orthorhombic ZnSiN2 [Pna21], Pb substituting for Si, 1 in 8
functional: PBEsol
remark: doubtful: the cell isn't fully relaxed
calculated max. energy gap near EF: 2.231 eV
calculated gap between the highest occupied and lowest unoccupied levels: 2.231 eV

hexagonal In3Zr3Sc [#176]
functional: PET-MAD-S 1.6 (machine-learned potential)
volume per atom: 22.8 Å³/atom

NbZr2Se6, As on the Se site (As_Se) (next to 1 Nb and 2 Zr) in a sheet, 1/18 substitution
functional: HSEsol
work function Φ: 5.23 eV

Cs2KI3, (11-20) film, about 10 Å thick ({110} on the underlying cubic axes)
functional: HSEsol
calculated electronic band gap: 4.49 eV

monoclinic Ta2FeO6 [#12], (010)-oriented surface, film thickness 3.8 Å
functional: r²SCAN
γ_surf: 0.90 J m-2

trigonal Zn2Ag2MgSr [#164], (11-20)-oriented surface, film thickness 4.5 Å
functional: r²SCAN
remark: doubtful
near-Fermi-level density of states (DOS, window half-width ≈ 0.2 eV): 0.588 states/eV per atom

monoclinic Ga5P4Sb [#8]
functional: r²SCAN
cell length a: 13.08 Å
b-axis lattice constant: 3.947 Å
unit-cell edge length c: 9.673 Å

YScInN3 [Pmmn]
functional: SCAN+rVV10
remark: doubtful: it includes the strain energy of another functional's geometry
E_f: -1.40 eV atom⁻¹

tetragonal BeH2 [#122], neutral interstitial O atom (O_i), 48-atom supercell, referenced to the pure elements
functional: r²SCAN
defect formation enthalpy ΔHf: -4.07 eV

hexagonal Al2NiPtTi2 [#187]
functional: LDA
near-Fermi-level density of states (DOS, window half-width ≈ 0.2 eV): 0.799 states/eV per atom

monoclinic ZnNaSO4F [#15], neutral S vacancy (V_S), 32 atoms per supercell
functional: PBEsol
calculated gap between the highest occupied and lowest unoccupied levels: 1.580 eV

orthorhombic Cu9Ag [#65], (100)-oriented surface, film thickness 5.5 Å
functional: r²SCAN+SOC
remark: doubtful: the k-mesh, or the interpolation on it, may be too coarse
work function Φ: 4.53 eV

Rb2AgAuH6 [I4/mmm]
functional: r²SCAN
volume per atom: 16.2 Å³/atom

tetragonal Ga2AgPt3 [#123]
functional: TASK
near-Fermi-level density of states (DOS, window half-width ≈ 0.2 eV): 0.315 states/eV per atom

orthorhombic In2IrO6 [#58], (001)-oriented surface, film thickness 8.7 Å
functional: TASK
near-Fermi-level density of states (DOS, window half-width ≈ 0.2 eV): 0.498 states/eV per atom

orthorhombic CuYO3 [#57], (010)-oriented surface, film thickness 6.1 Å
functional: SCAN+rVV10
CBM depth below vacuum: 4.93 eV

orthorhombic AlMnF5 [#63], Fe on the Mn site (Fe_Mn), 1/6 substitution
functional: r²SCAN+rVV10
total spin moment per cell: 29 μ_B
maximum local spin moment: 4.369 μ_B

tetragonal Al2SiSe [#122], (110)-oriented surface, film thickness 6.0 Å
functional: MS-PBEl
remark: doubtful: it includes the strain energy of another functional's geometry
γ_surf: 0.76 J m-2

tetragonal Pd4YSb2 [#136], neutral Pd vacancy (V_Pd), 28 atoms per supercell
functional: PBEsol
near-Fermi-level density of states (DOS, window half-width ≈ 0.4 eV): 0.518 states/eV per atom

orthorhombic HgTlAsS3 [#64], Cd on the Tl site (Cd_Tl), dopant: Cd, 25%
functional: HLE17
remark: doubtful: the moment doesn't fit the electron count, so bands are partly filled on this k-mesh
total spin moment per cell: 0.781 μ_B
maximum local spin moment: 0.231 μ_B

TiMoC2 [R-3m], (10-10) surface, 3.5 Å film
functional: BEEF-vdW
remark: doubtful: it includes the strain energy of another functional's geometry
γ_surf: 2.66 J m-2

trigonal Zn6Se5Te [#157], (10-10)-oriented surface, film thickness 12.1 Å
functional: PET-OMAD-S (machine-learned potential)
γ_surf: 0.34 J m-2

Al2Ni2Co, (10-11) surface slab, film thickness ~9 Å, plane indexed on the ordered lattice
functional: HSE06
remark: doubtful
DOS spin polarization near EF: 7.97 %

Hf3Ti3Ge2Si [P31m], neutral Hf-on-Ti antisite, 27-atom cell, from the pure elements
functional: mBEEF
remark: doubtful: it includes the strain energy of another functional's geometry
defect formation enthalpy ΔHf: 0.30 eV